Simulation summary

Nb₆CP₂ [No. 12], V_Nb× (14-fold site), simulation box of 27 atoms
functional: optB88-vdW
density of states within about 0.4 eV of the Fermi energy: 0.507 states/eV per atom

La₂BiTe(001) slab [No. 141], 9.7 Å thin film
functional: WC
remark: doubtful: it includes the strain energy of another functional's geometry
surface energy: 0.50 J m⁻²

Sc₄ZnPt₇ [No. 44], middle dopant pair
functional: DFT-PBEsol
density of states within about 0.4 eV of the Fermi energy: 0.319 states/eV per atom

CrMoCN [No. 164], V_Mo× (next to 6 C), simulation box of 32 atoms
functional: DFT-r2SCAN
mean outward NN displacement Δr around the defect: -0.010 Å
maximum host-atom displacement: 0.015 Å

CaPbTi₂O₆ [No. 38], Ti_Ca×, simulation box of 40 atoms
functional: PBEsol+DMFT
largest screened d-shell local moment in the paramagnetic phase: 0.991 Bohr magnetons
maximum instantaneous local moment of a d shell: 1.372 Bohr magnetons

Ag₃Te₂(101) slab [No. 113], 8.3 Å thin film
functional: DFT-PBEsol
density of states within about 0.2 eV of the Fermi energy: 0.562 states/eV per atom

RhNiCu₂ [No. 119]
functional: DFT (LDA)
remark: doubtful: it includes the strain energy of another functional's geometry
heat of formation: 0.11 eV atom⁻¹

Hf₃Zr₂CN₄ [No. 160], V_Hf× (site 2 of 3), pure-element reservoirs, 30-atom supercell
functional: DFT-r2SCAN
E_f: 4.61 eV

VHfTaC₃(100) slab [No. 107], 7.8 Å thin film
functional: DFT-r2SCAN
surface energy: 3.21 J m⁻²

ordered Hg₀.₇₅Zn₀.₂₅Se [No. 121], Tl_Hg (site 2 of 2), 1-in-12 replacement
functional: DFT-PBEsol
energy of substitution: 0.38 eV

Ba₂InGaO₅ [No. 46]
functional: DFT-PBEsol
cell length a: 15.44 Å
unit-cell parameter b: 6.120 Å
length of lattice vector c: 5.916 Å
ρ: 6.407 g/cm^3
mean nearest-neighbour (NN) spacing: 2.106 Å
average distance from Ba to its 9 nearest neighbors: 2.867 Å

ordered Hg₀.₂₅Zn₀.₇₅S [No. 6], Se_S (site 3 of 4), 1-in-16 replacement
functional: r2SCAN+D4
energy of substitution: 0.33 eV

MgZnGa(100) slab [No. 12], 11.3 Å thin film
functional: DFT-r2SCAN
density of states within about 0.2 eV of the Fermi energy: 0.294 states/eV per atom

β1-K₂UF₆(10-10) slab, 11.3 Å thin film
functional: PBEsol+U
remark: doubtful: it includes the strain energy of another functional's geometry
surface energy: 0.29 J m⁻²

ordered Ba₁.₅Ca₀.₅PdO₃ [No. 5]
functional: revTPSS
remark: doubtful: it includes the strain energy of another functional's geometry
ΔH_mix relative to Ba₂PdO₃ (Immm) and Ca₂PdO₃ (Immm): 25.62 meV/atom

r-TiAl₂, Li_Ti, 1-in-8 replacement
functional: PET-OMAD-S (machine-learned potential)
energy of substitution: 1.10 eV

CaAgTaS4 [Cmcm]
functional: revTPSS
calculated maximum gap around the Fermi energy: 1.892 eV
calculated gap between the highest occupied and lowest unoccupied levels: 1.892 eV

Al₂BP₂As(100) slab [No. 119], 3.6 Å thin film
functional: optB86b-vdW
ionization potential (IP): 5.23 eV

HfTi₅NbN₇ [No. 44]
functional: DFT-r2SCAN
cell length a: 3.036 Å
unit-cell parameter b: 4.317 Å
length of lattice vector c: 21.38 Å

Fe₂CoSn₃ [No. 65]
functional: PET-OMat-S (machine-learned potential)
cell volume per atom: 17.8 Å³ per atom

Hf₃RhCu₂Al₃ [No. 157], Al_Cu×, pure-element reservoirs, 54-atom supercell
functional: DFT-PBEsol
E_f: -0.32 eV

SrPd₂Bi [No. 33]
functional: DFT-r2SCAN
cell length a: 7.859 Å
unit-cell parameter b: 6.519 Å
length of lattice vector c: 7.384 Å
ρ: 8.946 g/cm^3
mean nearest-neighbour (NN) spacing: 2.863 Å
minimum interatomic distance: 2.738 Å

La2Ir3AgGa4 [P-4m2], neutral Ir interstitial, 30-atom cell
functional: DFT-HSE06
density of states within about 0.4 eV of the Fermi energy: 0.463 states/eV per atom

Ba6Ru2N6O [R-3]
functional: DFT-PBEsol
calculated energy gap: 0.00 eV